Crystal, Space group, Case, Theory, Remark, Result
Ti2NbMoSe8, P1, "substitutional S impurity at the Se site (site 1 of 4), 1/32 substitution", GFN1-xTB (tight binding), -, electronic density of states near the Fermi level (within about 0.4 eV) 0.938 states/eV per atom
FeCo2Pt5Ni2, P4/mmm, "substitutional Cu impurity at the Co site, Cu doping level: 25%", DFT-r2SCAN, "doubtful: the run may have ended in a false, metastable or unconverged electronic or spin state", electronic density of states near the Fermi level (within about 0.4 eV) 0.839 states/eV per atom; spin polarization around the Fermi energy -58.28 %; total spin moment m_s of the cell 19.87 Bohr magnetons
W2RuNi, P4/mmm, "substitutional Cu impurity at the Ni site, 1/8 substitution", DFT-PBEsol, "doubtful: the average over energy may be far from the value at the Fermi level itself, and can even change the other way", electronic density of states near the Fermi level (within about 0.4 eV) 0.601 states/eV per atom
L12 VRh3, -, "substitutional La impurity at the vanadium site, 1/8 substitution", DFT-r2SCAN, -, electronic density of states near the Fermi level (within about 0.4 eV) 0.714 states/eV per atom
Ag2CuSbSe4, I-42m, "substitutional Li impurity at the Ag site, 1/8 substitution", r2SCAN+D4+SOC, -, electronic density of states near the Fermi level (within about 0.4 eV) 0.253 states/eV per atom
Mg2AuZn3, Fmmm, "neutral Au-on-Mg antisite (next to 2 Au, 2 Mg and 10 Zn), 36-atom cell", DFT-PBEsol, -, electronic density of states near the Fermi level (within about 0.4 eV) 0.282 states/eV per atom
NbSn5, Pmma, -, DFT-PBEsol, -, electronic density of states near the Fermi level (within about 0.4 eV) 0.485 states/eV per atom
CaAgCu2Ni2, Imm2, -, vdW-DF2, -, electronic density of states near the Fermi level (within about 0.4 eV) 0.882 states/eV per atom
SnGe11, Cm, -, DFT-HSE06, -, electronic density of states near the Fermi level (within about 0.4 eV) 0.015 states/eV per atom
MoPt3, P4/mmm, "neutral vacant Pt site (next to 12 Pt), 36-atom supercell", OFR2, -, electronic density of states near the Fermi level (within about 0.4 eV) 0.874 states/eV per atom
MnNiN2, I-42d, "substitutional Zn impurity at the Ni site, 1/8 substitution", HSE12, -, electronic density of states near the Fermi level (within about 0.4 eV) 0.389 states/eV per atom
Nb2MoReSe8, Pmm2, -, rVV10, -, electronic density of states near the Fermi level (within about 0.4 eV) 0.534 states/eV per atom
NbWS4, Cm, "V substituting for Nb (site 1 of 2), 1 in 6", DFT-r2SCAN, -, electronic density of states near the Fermi level (within about 0.4 eV) 0.195 states/eV per atom; spin polarization around the Fermi energy -43.51 %; total spin moment m_s of the cell 5.168 Bohr magnetons; largest local spin magnetic moment μ_spin 1.316 Bohr magnetons
SrMo15, R-3m, dopants on mutually distant sites, rev-vdW-DF2, -, electronic density of states near the Fermi level (within about 0.4 eV) 0.658 states/eV per atom
Au7AgSn2Sb2, C2/m, -, DFT-r2SCAN, -, electronic density of states near the Fermi level (within about 0.4 eV) 0.355 states/eV per atom
VWSn, I4/mmm, "substitutional Ti impurity at the vanadium site, 1/10 substitution", r2SCAN+D3(BJ)-ATM, -, electronic density of states near the Fermi level (within about 0.4 eV) 0.752 states/eV per atom
Sn2Si4C3Ge3, Pm, "neutral vacant Ge site (site 2 of 3), 24-atom supercell", DFT-PBEsol, -, electronic density of states near the Fermi level (within about 0.4 eV) 0.207 states/eV per atom
Mn2FeInN, P4/mmm, -, DFT-HSE06, -, electronic density of states near the Fermi level (within about 0.4 eV) 0.293 states/eV per atom; spin polarization around the Fermi energy -15.25 %; largest local spin magnetic moment μ_spin 3.639 Bohr magnetons
Hf2ZrS4Te2, P3m1, -, SOGGA, -, electronic density of states near the Fermi level (within about 0.4 eV) 0.242 states/eV per atom
CrB-type YSi, Cmcm, "Pt substituting for Y, 12.5% Pt", HISS, -, electronic density of states near the Fermi level (within about 0.4 eV) 0.369 states/eV per atom
AuAg5, P-62m, "substitutional Zn impurity at the Ag site (next to 9 Ag and 3 Au), 1/30 substitution", DFT-r2SCAN, doubtful, electronic density of states near the Fermi level (within about 0.4 eV) 0.281 states/eV per atom
Zn3Ga2Ge3N8, Cmm2, "substitutional Bi impurity at the Ge site (site 2 of 2), 1/6 substitution", v2-sregTM, -, electronic density of states near the Fermi level (within about 0.4 eV) 0.092 states/eV per atom
PbNbO3, Pm-3m, "substitutional In impurity at the Pb site, In doping level: 25%", DFT-r2SCAN, -, electronic density of states near the Fermi level (within about 0.4 eV) 0.280 states/eV per atom
Zr2NiSi3, Fmmm, "substitutional Ta impurity at the Zr site (next to 2 Ni and 10 Si), 1/8 substitution", DFT-r2SCAN, -, electronic density of states near the Fermi level (within about 0.4 eV) 0.274 states/eV per atom
TaMo3S7Te, P3m1, "neutral Mo vacancy (site 1 of 3), 36-atom cell", rMS-RPBEl, -, electronic density of states near the Fermi level (within about 0.4 eV) 0.331 states/eV per atom
TaSiC2, P-4m2, -, MVS, -, electronic density of states near the Fermi level (within about 0.4 eV) 0.241 states/eV per atom
Ti2RuRh, Fm-3m, -, DFT-HSE06, -, electronic density of states near the Fermi level (within about 0.4 eV) 0.665 states/eV per atom
ZrNb2MoS8, P3m1, -, DFT (LDA), -, electronic density of states near the Fermi level (within about 0.4 eV) 0.490 states/eV per atom; largest local spin magnetic moment μ_spin 0.001 Bohr magnetons
FeRhNi2, I4/mmm, "neutral Ni antisite on the Fe site, 36-atom supercell", DFT-r2SCAN, -, electronic density of states near the Fermi level (within about 0.4 eV) 0.658 states/eV per atom; spin polarization around the Fermi energy -48.30 %; total spin moment m_s of the cell 47.79 Bohr magnetons; largest local spin magnetic moment μ_spin 3.250 Bohr magnetons
Sc5PtNi4, P4/mmm, -, DFT-r2SCAN, -, electronic density of states near the Fermi level (within about 0.4 eV) 0.627 states/eV per atom
A15 Cr, -, "substitutional Lu impurity (14-fold site), Lu doping level: 12.5%", DFT-r2SCAN, -, electronic density of states near the Fermi level (within about 0.4 eV) 1.056 states/eV per atom
ThNpO2Se2, Imma, -, DFT-PBEsol, doubtful, electronic density of states near the Fermi level (within about 0.4 eV) 0.991 states/eV per atom; spin polarization around the Fermi energy 98.15 %